First-principles data

V₆O₁₁F in No. 38 | DFT-r2SCAN | theoretical density 4.65 g/cm³ | energy relative to the most stable decomposition products -5 meV per atom | atomization energy per atom 6.05 eV per atom | density of states at the Fermi level 0.22 per eV per atom
ZrTiZn4 in F-43m | DFT-r2SCAN | theoretical density 7.07 g/cm³ | energy relative to the most stable decomposition products -5 meV per atom | atomization energy per atom 3.05 eV per atom | density of states at the Fermi level 0.37 per eV per atom
Co₆Pt₁₈BP₃ in No. 47 | DFT-r2SCAN | theoretical density 16.37 g/cm³ | energy relative to the most stable decomposition products 34 meV per atom | atomization energy per atom 5.49 eV per atom | density of states at the Fermi level 0.45 per eV per atom
PbO2 in Pbcn | DFT-r2SCAN | theoretical density 9.55 g/cm³ | energy relative to the most stable decomposition products 6 meV per atom | atomization energy per atom 3.79 eV per atom | density of states at the Fermi level 0.02 per eV per atom; vs experimental value: PbO2 (P42/mnm): cohesive energy = 232 kcal/mol; PbO2 (plattnerite, P42/mnm): density = 9.375 g/cm³ (given as specific gravity)
Na2SnGeP2 in Pm | r2SCAN+rVV10 | theoretical density 3.56 g/cm³ | energy relative to the most stable decomposition products 27 meV per atom | atomization energy per atom 3.17 eV per atom
NaBeN in No. 142 | DFT-r2SCAN | theoretical density 2.36 g/cm³ | energy relative to the most stable decomposition products -46 meV per atom | atomization energy per atom 3.97 eV per atom
Li₂HgSnTe₄ in No. 121 | r2SCAN+rVV10 | theoretical density 5.43 g/cm³ | energy relative to the most stable decomposition products 7 meV per atom | atomization energy per atom 2.73 eV per atom
Sc₃Cu₄Au in No. 123 | DFT-r2SCAN | theoretical density 7.60 g/cm³ | energy relative to the most stable decomposition products 22 meV per atom | atomization energy per atom 4.26 eV per atom | density of states at the Fermi level 0.48 per eV per atom
KTaN₂ in No. 122 | DFT-r2SCAN | theoretical density 5.61 g/cm³ | energy relative to the most stable decomposition products 7 meV per atom | atomization energy per atom 5.71 eV per atom
W₄Si₈O₂₇ in No. 75 | DFT-r2SCAN | theoretical density 3.87 g/cm³ | energy relative to the most stable decomposition products 124 meV per atom | atomization energy per atom 6.36 eV per atom
Fe₂PdAl₂B₂ in No. 65 | DFT-r2SCAN | theoretical density 6.60 g/cm³ | energy relative to the most stable decomposition products 31 meV per atom | atomization energy per atom 5.18 eV per atom | density of states at the Fermi level 0.27 per eV per atom
Bi₃PtGe₂O₁₁ in No. 48 | DFT-r2SCAN | theoretical density 9.59 g/cm³ | energy relative to the most stable decomposition products 34 meV per atom | atomization energy per atom 4.35 eV per atom | density of states at the Fermi level 0.26 per eV per atom
Ca3PdSnO6 in C2/c | r2SCAN+rVV10 | theoretical density 5.06 g/cm³ | energy relative to the most stable decomposition products 112 meV per atom | atomization energy per atom 5.28 eV per atom
TiSi₂O₆ in No. 15 | DFT-r2SCAN | theoretical density 2.64 g/cm³ | atomization energy per atom 6.52 eV per atom
Sc₃Au₃Sb₄ in No. 220 | DFT-r2SCAN | theoretical density 9.01 g/cm³ | energy relative to the most stable decomposition products 47 meV per atom | atomization energy per atom 3.94 eV per atom
MgAu₂HfO₄ in No. 57 | DFT-r2SCAN | theoretical density 10.14 g/cm³ | energy relative to the most stable decomposition products 65 meV per atom | atomization energy per atom 5.43 eV per atom
BaHSi2B2O8F in Cm | DFT-r2SCAN | theoretical density 3.82 g/cm³ | energy relative to the most stable decomposition products 60 meV per atom | atomization energy per atom 6.09 eV per atom
CsK₃LaBi₃S₈ in No. 166 | r2SCAN+rVV10 | theoretical density 4.64 g/cm³ | energy relative to the most stable decomposition products 24 meV per atom | atomization energy per atom 3.74 eV per atom
PdSnTe in R3 | DFT-r2SCAN | theoretical density 8.26 g/cm³ | energy relative to the most stable decomposition products 22 meV per atom | atomization energy per atom 3.62 eV per atom | density of states at the Fermi level 0.15 per eV per atom
Ni₃Ga₂Ge in No. 164 | DFT-r2SCAN | theoretical density 8.90 g/cm³ | energy relative to the most stable decomposition products 117 meV per atom | atomization energy per atom 4.16 eV per atom | density of states at the Fermi level 0.32 per eV per atom
Ba2PdO2N in Immm | DFT-r2SCAN | theoretical density 6.69 g/cm³ | energy relative to the most stable decomposition products 281 meV per atom | atomization energy per atom 4.67 eV per atom | density of states at the Fermi level 0.12 per eV per atom
Ir₆BeGa₄Al in No. 4 | DFT-r2SCAN | theoretical density 14.68 g/cm³ | energy relative to the most stable decomposition products 107 meV per atom | atomization energy per atom 5.60 eV per atom | density of states at the Fermi level 0.56 per eV per atom
Mg2SbI in I-42d | r2SCAN+rVV10 | theoretical density 3.47 g/cm³ | energy relative to the most stable decomposition products 148 meV per atom | atomization energy per atom 2.59 eV per atom
HfVP in No. 62 | DFT-r2SCAN | theoretical density 9.71 g/cm³ | energy relative to the most stable decomposition products -146 meV per atom | atomization energy per atom 5.98 eV per atom | density of states at the Fermi level 0.42 per eV per atom
Sr₂PtO₃ in No. 25 | r2SCAN+rVV10 | theoretical density 7.60 g/cm³ | energy relative to the most stable decomposition products 83 meV per atom | atomization energy per atom 5.35 eV per atom
Sr₄Ti₄O₁₁ in No. 38 | DFT-r2SCAN | theoretical density 4.97 g/cm³ | energy relative to the most stable decomposition products 35 meV per atom | atomization energy per atom 6.33 eV per atom | density of states at the Fermi level 0.22 per eV per atom
(H3O)PbFe5(HSO4)6(SO4)6 in P1 | r2SCAN+U+rVV10 | theoretical density 3.05 g/cm³ | energy relative to the most stable decomposition products 12 meV per atom
Cs4Ni6BC27Te8 in Pm | DFT-r2SCAN | theoretical density 4.28 g/cm³ | energy relative to the most stable decomposition products 28 meV per atom | atomization energy per atom 5.88 eV per atom | density of states at the Fermi level 0.11 per eV per atom
Sr₂ScV₂O₉ in No. 11 | r2SCAN+U | theoretical density 3.97 g/cm³ | energy relative to the most stable decomposition products 88 meV per atom
orthorhombic lanthanum indate | DFT-r2SCAN | theoretical density 7.12 g/cm³ | energy relative to the most stable decomposition products -31 meV per atom | atomization energy per atom 5.77 eV per atom
CuBe2GaTe4 in I-4 | DFT-r2SCAN | theoretical density 5.51 g/cm³ | energy relative to the most stable decomposition products 14 meV per atom | atomization energy per atom 3.32 eV per atom
In2AlP3 in I-4m2 | DFT-r2SCAN | theoretical density 4.06 g/cm³ | energy relative to the most stable decomposition products 15 meV per atom | atomization energy per atom 3.58 eV per atom